First-principles data

Within DFT-PBEsol, PtAl3 in Pmmn is found to have a DOS within ~0.2 eV of E_F of 0.415 states/eV per atom.
Within DFT-PBEsol, ordered SrS0.2Se0.8 in I4/mmm, No. 139 (at 3 GPa) (remark: without LO-TO splitting) is found to have a top zone-centre optical mode of 245 1/cm.
CdPdAu6 in I4/mmm, No. 139 (at 4 GPa) was studied in DFT-r2SCAN, where its ΔV/V_0 equals -2.493 %.
ordered Sc0.5In0.25Ga0.25N in Cmmm, No. 65 was studied in WC, where its computed E_g (direct) equals 0.539 eV.
TiCoSi in Pnma was studied in DFT-PBEsol (remark: without LO-TO splitting), where its top zone-centre optical mode equals 453 1/cm.
AlB3SbAs3 in Pm was studied in PET-OMat-S (machine-learned potential), where its elastic Debye temperature θ_D equals 484.5 K.
Ag2SnCl6 in R-3, No. 148 was studied in vdW-DF3-opt1, where its average volume per atom equals 23.4 Å3/atom.
RuIr in P3m1, No. 156 was studied in DFT-PBEsol, where its room-temperature resistivity equals 7.7 uOhm cm.